## Ni₄CeSi [Cmmm, no. 65], biaxially strained by +1.5% in the (001) plane
SevenNet-l3i5 (machine-learned potential) results
energy relative to the unstrained cell: 4.054 meV/atom
mean in-plane stress, positive in tension: 3.053 GPa

## monoclinic WP₂, [010]–[001] shear strain: +6.75%
PET-OMat-S (machine-learned potential) results
energy relative to the unstrained cell: 16.88 meV/atom
shear stress: 5.376 GPa

## NiCo₂Si₆ [I4/mmm, no. 139], biaxially strained by -2% in the (001) plane
PET-OMat-S (machine-learned potential) results
energy relative to the unstrained cell: 5.917 meV/atom
mean in-plane stress, positive in tension: -3.668 GPa

## SiO2 [P6222], +1.5% shear strain between [1-100] and [11-20]
PET-OMAD-S (machine-learned potential) results
energy relative to the unstrained cell: 0.501 meV/atom
shear stress: 0.778 GPa

## SnSi5C6 [P3m1], +3% uniaxial strain along [11-20]
SevenNet-l3i5 (machine-learned potential) results
energy relative to the unstrained cell: 9.567 meV/atom
uniaxial stress, positive in tension: 8.979 GPa

## cubic TiBaO₃ [Pm-3m, no. 221], [110] axis strained uniaxially by -2.4%
rigid-ion Morse (force field) results
energy relative to the unstrained cell: 5.679 meV/atom
uniaxial stress, positive in tension: -6.022 GPa

## chalcopyrite InCuSe₂, biaxially strained by +0.5% in the (110) plane
PET-OMAD-S (machine-learned potential) results
energy relative to the unstrained cell: 0.364 meV/atom
mean in-plane stress, positive in tension: 0.481 GPa

## orthorhombic perovskite NbRbO₃, biaxially strained by -1% in the (001) plane
PET-MAD-S 1.6 (machine-learned potential) results
energy relative to the unstrained cell: 2.426 meV/atom
mean in-plane stress, positive in tension: -2.843 GPa

## 21R-SiC [R3m], +1% biaxial strain in the (11-20) plane
EDIP (force field) results
energy relative to the unstrained cell: 3.152 meV/atom
mean in-plane stress, positive in tension: 4.815 GPa

## TiSiO4 [C2], +1.5% biaxial strain in the (001) plane, other dimensions held
rigid-ion Morse (force field) results
energy relative to the unstrained cell: 6.885 meV/atom
mean in-plane stress, positive in tension: 3.578 GPa

## ordered Si₀.₅Ge₀.₅ [R3m, no. 160], biaxially strained by +1.6% in the (0001) plane
PBE results
energy relative to the unstrained cell: 6.153 meV/atom
mean in-plane stress, positive in tension: 2.710 GPa

## SnSi3C2Ge2 [Pmm2], +1.5% uniaxial strain along [010]
PET-OMAD-S (machine-learned potential) results
remark: doubtful: it relaxed to a cell whose proportions differ from the given one's by over 8%
energy relative to the unstrained cell: 0.912 meV/atom
uniaxial stress, positive in tension: 1.197 GPa